Simulation summary

With BEEF-vdW, we obtain for Sr$_{2}$Pt$_{2}$Sb$_{3}$As (No. 38) (remark: doubtful: it includes the strain energy of another functional's geometry) a formation energy of -0.7 eV atom⁻¹.
Calculations on BaCaAg2SeTeF2 (Imm2) with PBEsol yield a formation energy of -2.0 eV atom⁻¹.
Calculations on Cu3Si (Pm-3m) with HSE06 (remark: doubtful: it includes the strain energy of another functional's geometry) yield a formation energy of 0.0 eV atom⁻¹. In the lab, Cu3Si (phase not stated) shows a formation enthalpy of -13.6 kJ/mol.
With PBEsol, we obtain for Pb$_{6}$Sn$_{2}$TeS$_{3}$Se$_{4}$ (No. 8) a formation energy of -0.5 eV atom⁻¹.
Calculations on Ti5Ru4Cu (P4/m) with PBEsol yield a formation energy of -0.6 eV atom⁻¹.
With HSE06, we obtain for ScGe$_{3}$ (No. 194) (remark: doubtful: it includes the strain energy of another functional's geometry) a formation energy of -0.2 eV atom⁻¹.
Calculations on Ti4Pt5Zn (P4/mmm) with SevenNet-l3i5 (machine-learned potential) yield a formation energy of -0.8 eV atom⁻¹.
With PBEsol, we obtain for trirutile nickel tantalate a formation energy of -2.4 eV atom⁻¹.
With MACE-MPA-0 (machine-learned potential), we obtain for Mg$_{2}$Ni$_{3}$In (No. 194) a formation energy of -0.2 eV atom⁻¹.
Calculations on Zr$_{6}$FeGa$_{2}$ (No. 189) with GAM yield a formation energy of -0.3 eV atom⁻¹.
With rVV10, we obtain for GeBiTe$_{3}$ (No. 162) a formation energy of -0.1 eV atom⁻¹.
Calculations on Au$_{5}$CuNi$_{3}$ (No. 42) with PBEsol yield a formation energy of 0.1 eV atom⁻¹.
Calculations on Mn$_{4}$RhCo$_{3}$ (No. 139) with BEEF-vdW (remark: doubtful: it includes the strain energy of another functional's geometry) yield a formation energy of -0.1 eV atom⁻¹.
Calculations on Hg$_{2}$GePbP$_{4}$ (No. 82) with rSCAN yield a formation energy of 0.1 eV atom⁻¹.
With SevenNet-l3i5 (machine-learned potential), we obtain for double perovskite LiLa$_{2}$ReO$_{6}$ a formation energy of -2.6 eV atom⁻¹.
Calculations on Ti$_{3}$Sb (No. 221) with rMS-RPBEl (remark: doubtful: it includes the strain energy of another functional's geometry) yield a formation energy of -0.4 eV atom⁻¹.